{"formula": "bare tungsten(110)", "case": "MoO2Br2 adsorbed on a full inhibitor layer of butanethiol (bound by BuSH → C4H9S* + ½ H2; 6.1 per nm²), 1.48 nm² cell", "xc": "r²SCAN+rVV10", "remark": "not checked against measurements; the adsorbed precursor is ionized, so this holds only at about one per cell", "E_ads of the molecule (negative = bound) [eV]": -0.79}
{"formula": "(2×1)-reconstructed Si₀.₅Ge₀.₅(100) with each dimer atom capped by one H", "case": "B2H6 adsorbed, 1.22 nm² cell", "xc": "ωB97M-V//r²SCAN+rVV10", "remark": "not checked against measurements; one random arrangement of the alloy", "E_ads of the molecule (negative = bound) [eV]": -0.27}
{"formula": "amorphous Al2O3 with 7.2 OH per nm²", "case": "reaction [C6H5O3P]H* + MoCl5 → [C6H5O3P]MoCl4* + HCl at a full inhibitor layer of phenylphosphonic acid (bound by PhPO3H2 + OH* → PC6H6O3* + H2O; 3.6 per nm²), less one molecule per cell,, 1.11 nm² cell", "xc": "HSE06-D3(BJ)//r²SCAN+rVV10", "remark": "not checked against measurements; an unconfirmed saddle; one patch of a glass that a learned potential made; the reference layer relaxed to a lower form; the slab has a lower form", "saddle-point energy relative to the isolated reactants [eV]": 1.04, "surface reaction barrier starting from the adsorbed state [eV]": 2.30}
{"formula": "bare WC(0001), ending in W", "case": "MoO2Cl2 adsorbed on a full inhibitor layer of aniline (bound by aniline → C6H6N* + ½ H2; 3.4 per nm²), less one molecule per cell,, 0.88 nm² cell", "xc": "transition-state theory on r²SCAN+rVV10", "remark": "not checked against measurements; the layer has a lower form; with estimated vibrations", "Arrhenius activation energy of molecular desorption at 400 °C [eV]": 4.55, "log10 of the prefactor of molecular desorption in s⁻¹ at 400 °C": 18.4, "log10 k_des (k_des in s⁻¹) for desorption of the intact molecule at 250 °C": -25.5, "log10 k_des (k_des in s⁻¹) for desorption of the intact molecule at 400 °C": -15.7, "log10 k_des (k_des in s⁻¹) for desorption of the intact molecule at 550 °C": -9.5}
{"formula": "m-ZrO₂(-111) hydroxylated with 4.5 bridging OH nm⁻²", "case": "reaction C2H5O* + H2O → EtOH + OH* at a full inhibitor layer of ethanol (bound by EtOH + OH* → C2H5O* + H2O; 4.5 per nm²), 1.33 nm² cell, gas at 10 Pa", "xc": "transition-state theory on optB88-vdW//r²SCAN+rVV10", "remark": "r2SCAN+rVV10 missed its lab check on layers' densities and losses; other bonds change too", "Ea,des of the gaseous product at 250 °C (Arrhenius) [eV]": 0.60, "log10 of the desorption rate constant of the gaseous product in s⁻¹ at 250 °C": 12.1}
{"formula": "bare copper(110)", "case": "HfCl4 adsorbed on a full inhibitor layer of aniline (bound by aniline → C6H6N* + ½ H2; 3.7 per nm²), 1.08 nm² cell", "xc": "rev-vdW-DF2//r²SCAN+rVV10", "remark": "not checked against measurements", "E_ads of the molecule (negative = bound) [eV]": -0.48}
{"formula": "pristine TiN(100)", "case": "reaction [C2H5S2]* + Ru(tmm)(CO)3 → [C2H5S2]Ru(tmm)(CO)2* + CO (Ru(tmm)(CO)3 = tricarbonyl(trimethylenemethane)ruthenium) at a full inhibitor layer of 1,2-ethanedithiol (bound by ethanedithiol → C2H5S2* + ½ H2; 3.4 per nm²), less one molecule per cell,, 1.78 nm² cell, gas at 10 Pa", "xc": "transition-state theory on optB88-vdW//r²SCAN+rVV10", "remark": "not checked against measurements; a higher saddle may lie on the way; an unconfirmed saddle; other bonds change too; the reference layer relaxed to a lower form; with estimated vibrations", "log10 of the reverse rate constant in s⁻¹ at 250 °C": 3.6}
{"formula": "amorphous Si2N2O with 1.7 NH2, 3.4 OH and 3.4 NH per nm²", "case": "reaction N-H* + Hf(MeCp)2Me(OMe) → N-Hf(MeCp)2Me* + MeOH (Hf(MeCp)2Me(OMe) = methoxo(methyl)bis(methylcyclopentadienyl)hafnium), 1.18 nm² cell, gas at 10 Pa", "xc": "transition-state theory on rev-vdW-DF2//r²SCAN+rVV10", "remark": "this method missed its lab check on sticking probabilities; its edge-sharing tetrahedra may be unusually reactive; one patch of a glass that a learned potential made; the slab has a lower form; with estimated vibrations", "log10 k_fwd (k_fwd in s⁻¹, adsorbed reactant) at 250 °C": -0.8}
{"formula": "disordered RuO2 layer on Ru(0001), with 3.8 OH per nm² (a model of ruthenium's native oxide)", "case": "bis(ethylcyclopentadienyl)ruthenium adsorbed on a full inhibitor layer of butylphosphonic acid (bound by BuPO3H2 + OH* → PC4H10O3* + H2O; 3.8 per nm²), less one molecule per cell,, 1.57 nm² cell", "xc": "r²SCAN+rVV10", "remark": "not checked against measurements; its electronic state is in doubt; one patch of a glass that a learned potential made; the reference layer relaxed to a lower form", "E_ads of the molecule (negative = bound) [eV]": -0.92}
{"formula": "bare ruthenium(0001)", "case": "reaction HfCl4 → HfCl3* + Cl* at a full inhibitor layer of 1,3-diisopropylimidazol-2-ylidene (bound by IiPr → C9H15N2* + ½ H2; 1.9 per nm²), 1.57 nm² cell", "xc": "r²SCAN+rVV10", "remark": "an unconfirmed saddle; the inhibitors move aside, over an unknown barrier", "atoms-in-molecules (AIM) charge of the reacting Hf atom at the transition state [e]": 1.99, "atoms-in-molecules (AIM) charge of the reacting Cl atom at the transition state [e]": -0.58}
{"formula": "methylated amorphous SiO2 (a model of SiOCH), with 2.8 Si-CH3 and 1.4 OH per nm²", "case": "reaction O-H* + Ru(tmm)(CO)3 → O-Ru(CO)3(tmm·H)* (Ru(tmm)(CO)3 = tricarbonyl(trimethylenemethane)ruthenium) at a full inhibitor layer of (3-aminopropyl)triethoxysilane (bound by APTES + H* → SiC7H18NO2* + C2H6O; 0.7 per nm²), 1.45 nm² cell", "xc": "optB88-vdW//r²SCAN+rVV10", "remark": "not checked against measurements; one patch of a glass that a learned potential made; the slab may have a lower form", "saddle-point energy relative to the isolated reactants [eV]": 0.64, "surface reaction barrier starting from the adsorbed state [eV]": 1.52, "TS energy on the inhibited surface relative to that on the uninhibited surface, each at its best site [eV]": 0.41, "adsorbed-product state energy with respect to the isolated reactants [eV]": -0.38}
{"formula": "amorphous HfO₂ surface with an OH density of 6.7 nm⁻²", "case": "reaction O-H* + HfCp2Me2 → O-Hf(C5H5)2Me* + CH4 (HfCp2Me2 = bis(cyclopentadienyl)dimethylhafnium) at a full inhibitor layer of butanethiol (bound by BuSH + OH* → C4H9S* + H2O; 3.3 per nm²), less one molecule per cell,, 1.19 nm² cell, gas at 10 Pa", "xc": "transition-state theory on HSE06-D3(BJ)//r²SCAN+rVV10", "remark": "not checked against measurements; from a constrained structure, not a true saddle; one patch of a glass that a learned potential made; the top may be a constrained point on the way into the layer; with estimated vibrations", "common logarithm of the net per-site reaction rate in s⁻¹ at 250 °C, competition from other reactions ignored": 1.6, "common logarithm of the net per-site reaction rate in s⁻¹ at 350 °C, competition from other reactions ignored": 0.9}
{"formula": "hydroxylated rutile SnO₂(110) surface, terminal OH density 4.7 nm⁻² and bridging OH density 4.7 nm⁻²", "case": "reaction Ru(dmbd)(CO)3 → Ru(dmbd)(CO)2* + CO (Ru(dmbd)(CO)3 = tricarbonyl(2,3-dimethylbutadiene)ruthenium), 1.29 nm² cell", "xc": "optB88-vdW//r²SCAN+rVV10", "remark": "not checked against measurements; sensitive to the slab's thickness", "adsorbed-product state energy with respect to the isolated reactants [eV]": 0.48, "reaction energy including product desorption, relative to the separated reactants [eV]": 0.61, "E_des of the gaseous product [eV]": 0.13}
{"formula": "bare platinum(111)", "case": "reaction MoCl5 → MoCl4* + Cl* at a full inhibitor layer of butylphosphonic acid (bound by BuPO3H2 → PC4H10O3* + ½ H2; 4.8 per nm²), less one molecule per cell,, 1.67 nm² cell, gas at 10 Pa", "xc": "transition-state theory on optB88-vdW//r²SCAN+rVV10", "remark": "not checked against measurements; the reference layer relaxed to a lower form; with estimated vibrations", "activation energy of the reaction from the adsorbed state, from the local Arrhenius slope at 400 °C [eV]": 0.69, "log10 k_fwd (k_fwd in s⁻¹, adsorbed reactant) at 400 °C": 8.0, "log10 of the reverse rate constant in s⁻¹ at 400 °C": 7.5, "log10 of forward reaction events per site per second at 400 °C, disregarding the reverse reaction": 4.1}
{"formula": "Si(100)-(2×1), with one Cl on each dimer atom", "case": "reaction SnCl4 → SnCl3* + Cl* (opening one of the surface's Si-Si bonds), 1.18 nm² cell", "xc": "optB88-vdW//r²SCAN+rVV10", "remark": "r2SCAN+rVV10 missed its lab check on barriers; an approximate top, which may be no true saddle; its electronic state is in doubt", "surface reaction barrier starting from the adsorbed state [eV]": 1.74, "saddle-point energy relative to the isolated reactants [eV]": 1.30}
{"formula": "wurtzite CoO(0001) with 5.7 bridging OH per nm² (a model of native cobalt oxide)", "case": "HfCl4 adsorbed on a full inhibitor layer of (dimethylamino)trimethylsilane (bound by SiMe3(NMe2) + H* → SiC3H9* + C2H7N; 2.8 per nm²), less one molecule per cell,, 1.40 nm² cell", "xc": "transition-state theory on HSE06-D3(BJ)//r²SCAN+rVV10", "remark": "not checked against measurements; with estimated vibrations", "Arrhenius activation energy of molecular desorption at 250 °C [eV]": 3.54, "log10 k_des (k_des in s⁻¹) for desorption of the intact molecule at 150 °C": -24.2, "log10 k_des (k_des in s⁻¹) for desorption of the intact molecule at 250 °C": -16.2, "log10 k_des (k_des in s⁻¹) for desorption of the intact molecule at 350 °C": -10.7}
{"formula": "bare Mo(110)", "case": "MoF6 adsorbed on a full inhibitor layer of trimethoxy(propyl)silane (bound by Si(nPr)(OMe)3 → SiC5H13O2* + CH2O* + ½ H2; 2.0 per nm²), less one molecule per cell,, 1.54 nm² cell", "xc": "transition-state theory on r²SCAN+rVV10", "remark": "not checked against measurements; the reference layer relaxed to a lower form; with estimated vibrations", "Arrhenius activation energy of molecular desorption at 400 °C [eV]": 4.89, "log10 of the prefactor of molecular desorption in s⁻¹ at 400 °C": 16.2, "log10 k_des (k_des in s⁻¹) for desorption of the intact molecule at 250 °C": -30.9, "log10 k_des (k_des in s⁻¹) for desorption of the intact molecule at 400 °C": -20.4, "log10 k_des (k_des in s⁻¹) for desorption of the intact molecule at 550 °C": -13.7}
{"formula": "TiN(111), with a full layer of F in the places of the next N versus methylated amorphous SiO2 (a model of SiOCH), with 2.8 Si-CH3 and 1.4 OH per nm²", "case": "initial uptake of tricarbonyl(2,3-dimethylbutadiene)ruthenium with no inhibitor, precursor at 10 Pa", "xc": "transition-state theory on rev-vdW-DF2//r²SCAN+rVV10 (no better than guessing on published processes)", "remark": "this method missed its lab check on sticking probabilities; first steps on ideal surfaces, not a film's selectivity; one patch of a glass that a learned potential made; the limits are for a further step that takes 1 s or no time; the slab may have a lower form; this approach missed its lab check on selectivity; uptake on F-covered TiN may be too high; uptake on SiOCH may be too low", "lower limit of log10 of the uptake rate on F-covered TiN over that on SiOCH (250 °C)": -4.8, "lower limit of log10 of the uptake rate on F-covered TiN over that on SiOCH (350 °C)": -3.7, "upper limit of log10 of the uptake rate on F-covered TiN over that on SiOCH (250 °C)": -2.4, "upper limit of log10 of the uptake rate on F-covered TiN over that on SiOCH (350 °C)": -1.2}
{"formula": "bare (001) face of TiSi₂ in the C54 structure (Strukturbericht notation)", "case": "reaction C2H3O2* + H2O → AcOH + OH* at a full inhibitor layer of acetic acid (bound by AcOH → C2H3O2* + H*; 3.2 per nm²), 1.57 nm² cell, gas at 10 Pa", "xc": "transition-state theory on optB88-vdW//r²SCAN+rVV10", "remark": "r2SCAN+rVV10 missed its lab check on layers' densities and losses; the slab has a lower form", "log10 of the reverse rate constant in s⁻¹ at 250 °C": 11.9, "Ea,des of the gaseous product at 250 °C (Arrhenius) [eV]": 1.33, "log10 of the desorption rate constant of the gaseous product in s⁻¹ at 250 °C": 4.6, "lg of the reactive collision probability at the surface at 250 °C": -9.7}
{"formula": "amorphous InGaZnO4 with 6.9 OH per nm²", "case": "reaction [C6H5N]H* + Ru(EtCp)2 → [C6H5N]Ru(EtCp)* + EtCpH (Ru(EtCp)2 = bis(ethylcyclopentadienyl)ruthenium) at a full inhibitor layer of aniline (bound by aniline + OH* → C6H6N* + H2O; 4.3 per nm²), 1.16 nm² cell, gas at 10 Pa", "xc": "transition-state theory on rev-vdW-DF2//r²SCAN+rVV10", "remark": "not checked against measurements; from a constrained structure, not a true saddle; its electronic state is in doubt; one patch of a glass that a learned potential made; the final products' energy is unknown; the slab has a lower form; with estimated vibrations", "common logarithm of the net per-site reaction rate in s⁻¹ at 150 °C, competition from other reactions ignored": -66.9, "common logarithm of the net per-site reaction rate in s⁻¹ at 250 °C, competition from other reactions ignored": -54.3, "common logarithm of the net per-site reaction rate in s⁻¹ at 350 °C, competition from other reactions ignored": -45.8}
{"formula": "clean Cu(111) compared with amorphous Al₂O₃ with an OH density of 7.2 nm⁻²", "case": "initial uptake of bis(cyclopentadienyl)dimethylhafnium with no inhibitor, precursor at 10 Pa", "xc": "transition-state theory on optB88-vdW//r²SCAN+rVV10 (no better than guessing on published processes)", "remark": "r2SCAN+rVV10 missed its lab check on sticking probabilities; first steps on ideal surfaces, not a film's selectivity; one patch of a glass that a learned potential made; the limits are for a further step that takes 1 s or no time; the slab has a lower form; this approach missed its lab check on selectivity; uptake on Cu(111) may be too high", "lower estimate of log10 of the relative uptake rate, Cu(111) vs. Al₂O₃, at T = 150 °C": -9.4, "lower estimate of log10 of the relative uptake rate, Cu(111) vs. Al₂O₃, at T = 250 °C": -8.5, "lower estimate of log10 of the relative uptake rate, Cu(111) vs. Al₂O₃, at T = 350 °C": -7.5, "upper bound on log10 of the uptake-rate ratio, Cu(111) to Al₂O₃, at 150 °C": -5.5, "upper bound on log10 of the uptake-rate ratio, Cu(111) to Al₂O₃, at 250 °C": -5.6, "upper bound on log10 of the uptake-rate ratio, Cu(111) to Al₂O₃, at 350 °C": -5.3}
{"formula": "a-Si₃N₄ slab terminated by NH₂ (4.3 nm⁻²) and NH (4.3 nm⁻²)", "case": "reaction N-H* + Ru(tmm)(CO)3 → N-Ru(CO)3(tmm·H)* (Ru(tmm)(CO)3 = tricarbonyl(trimethylenemethane)ruthenium) at a full inhibitor layer of 1,2-ethanedithiol (bound by ethanedithiol + NH2* → C2H5S2* + NH3; 3.4 per nm²), less one molecule per cell,, 1.16 nm² cell", "xc": "rev-vdW-DF2//r²SCAN+rVV10", "remark": "not checked against measurements; from a constrained structure, not a true saddle; its edge-sharing tetrahedra may be unusually reactive; one patch of a glass that a learned potential made; the reference layer relaxed to a lower form; the slab has a lower form; the true top may be higher", "saddle-point energy relative to the isolated reactants [eV]": 0.72, "TS energy on the inhibited surface relative to that on the uninhibited surface, each at its best site [eV]": 0.33}
{"formula": "clean Ru(0001) compared with amorphous HfO₂ with an OH density of 6.7 nm⁻²", "case": "initial uptake of dimethylbis(methylcyclopentadienyl)hafnium with no inhibitor, precursor at 10 Pa", "xc": "transition-state theory on optB88-vdW//r²SCAN+rVV10 (no better than guessing on published processes)", "remark": "r2SCAN+rVV10 missed its lab check on sticking probabilities; first steps on ideal surfaces, not a film's selectivity; one patch of a glass that a learned potential made; this approach missed its lab check on selectivity; uptake on HfO2 is rough; uptake on Ru(0001) may be too high", "log10 of the Ru(0001)/HfO₂ uptake rate ratio at 150 °C": 0.7, "log10 of the Ru(0001)/HfO₂ uptake rate ratio at 250 °C": 1.8, "log10 of the Ru(0001)/HfO₂ uptake rate ratio at 350 °C": 2.7}